DFT results

Crystal & Space group & Theory & Result \\
\hline
CaAcZn$_{2}$ & No. 225 & r2SCAN & atomic volume 27.4 Å³/atom \\
CsInI2 & P21/m & r2SCAN+rVV10 & net spin moment 0.00 Bohr magnetons per atom \\
GaCrO$_{3}$ & No. 15 & r2SCAN+U & formation enthalpy -2.27 eV atom⁻¹ \\
Li$_{2}$MnW$_{2}$O$_{8}$(1$\bar{2}$1) surface & No. 2 & r2SCAN+U & E$_{surf}$ 0.69 J m-2 \\